Simulation summary

formula & space group & system & method & remark & isotropic ¹⁷⁷Hf hyperfine coupling a [MHz] & axial ¹⁷⁷Hf hyperfine coupling b (A∥ = a + 2b) [MHz] \\
\hline
hafnium(IV) silicate (HfSiO₄) & I4₁/amd & H interstitial adjacent to a Hf vacancy, charge 0, spin 1/2, about C1 symmetry, nucleus: Hf with 8 O at 2.11 to 2.27 Å, 4.17 Å from the atom with the most spin & HSE06 & this charge is never the stable one; the isotropic part lacks core polarization & -1.36 & 0.14 \\
monoclinic hafnium dioxide & P2₁/c & Ti interstitial, charge +1, spin 1/2, about Ci symmetry, nucleus: Hf with 7 O at 2.03 to 2.25 Å, 4.95 Å from the atom with the most spin, mean of 2 alike & PBEsol on HSE06 geometries & hardly checked against measurements for such a metal; the isotropic part lacks core polarization & 5.99 & 0.45 \\
ordered Hf₀.₅Zr₀.₅O₂ & Pc & O vacancy adjacent to Al on the Hf site, polar orthorhombic phase, Hf and Zr in alternate (001) planes, charge 0, spin 1/2, on the O site with 2 Hf and 2 Zr at a mean 2.19 Å, about C1 symmetry, nucleus: Hf with 7 O at 2.07 to 2.25 Å, 3.77 Å from the atom with the most spin & r²SCAN on HSE06 geometries & hardly checked against measurements for such a metal; the isotropic part lacks core polarization & 13.6 & 0.53 \\